First-principles data

1. CaNi<sub>2</sub>P<sub>2</sub>O<sub>8</sub> in R-3, Ba substitutional on Ca (Ba<sub>Ca</sub>), substituted fraction x = 1/4: SCAN+rVV10 (remark: doubtful: it includes the strain energy of another functional's geometry) substitution energy -0.80 eV
2. BiTaO<sub>4</sub> in P-1, Lu substitutional on Bi (Lu<sub>Bi</sub>) (site 2 of 2), substituted fraction x = 1/4: DFT (r2SCAN) substitution energy -6.28 eV
3. Ba<sub>2</sub>SrCa in P4mm, Mg substitutional on Ba (Mg<sub>Ba</sub>) (next to 8 Ba, 4 Ca and 2 Sr), substituted fraction x = 1/16: r2SCAN+SOC (remark: doubtful: it includes the strain energy of another functional's geometry) substitution energy 0.39 eV
4. HgZn<sub>2</sub>S<sub>3</sub> in R3, Te substitutional on S (Te<sub>S</sub>) (site 2 of 4), substituted fraction x = 1/24: DFT (PBEsol) substitution energy 0.78 eV
5. CrPt<sub>9</sub>Ga<sub>2</sub> in P4/mmm, Ge substitutional on Ga (Ge<sub>Ga</sub>), substituted fraction x = 1/8: DFT (PBEsol) substitution energy 0.75 eV
6. K<sub>2</sub>Mo<sub>3</sub>As<sub>3</sub> in P-6m2, W substitutional on Mo (W<sub>Mo</sub>) (site 2 of 2), substituted fraction x = 1/12: DFT (r2SCAN) substitution energy 0.36 eV
7. La<sub>2</sub>Pd<sub>3</sub>CuAl<sub>4</sub> in P-4m2, Ni substitutional on Pd (Ni<sub>Pd</sub>) (4-fold site), substituted fraction x = 1/12: DFT (r2SCAN) substitution energy 0.94 eV
8. CaInB<sub>2</sub>O<sub>6</sub> in R-3, Zn substitutional on In (Zn<sub>In</sub>), substituted fraction x = 1/4: hybrid DFT (HSE06) substitution energy 3.21 eV
9. TiAl3-type TaPd<sub>3</sub>, Be substitutional on Pd (Be<sub>Pd</sub>) (site 2 of 2), substituted fraction x = 1/27: DFT (PBEsol) substitution energy 0.95 eV
10. Mo<sub>2</sub>C in P-31m, Cu substitutional on Mo (Cu<sub>Mo</sub>), substituted fraction x = 1/18: hybrid DFT (HSE06) (remark: doubtful) substitution energy 1.32 eV
11. WAlC<sub>2</sub> in P3m1, B substitutional on C (B<sub>C</sub>) (next to 1 Al and 3 W), substituted fraction x = 1/18: rMS-RPBEl (remark: doubtful: it includes the strain energy of another functional's geometry) substitution energy 0.50 eV
12. MoN<sub>2</sub> in P-6m2, Se substitutional on N (Se<sub>N</sub>), substituted fraction x = 1/36: DFT (r2SCAN) substitution energy 5.13 eV
13. In5GaP3Sb3 in P3m1, Se substituting for Sb (site 1 of 3), 1 in 9: DFT (r2SCAN) (remark: doubtful) substitution energy -0.63 eV
14. Mn3Si in Fm-3m, Sb substituting for Mn (next to 8 Mn), 1 in 24: DFT (LDA) (remark: doubtful) substitution energy 2.28 eV
15. Ta<sub>7</sub>Mo in P-1, vanadium substitutional on Ta (next to 4 Mo and 4 Ta), substituted fraction x = 1/28: PET-OMat-S (machine-learned potential) substitution energy 0.36 eV
16. PtSSe in R-3m, Rh substituting for Pt, 1 in 8: rVV10 substitution energy -0.15 eV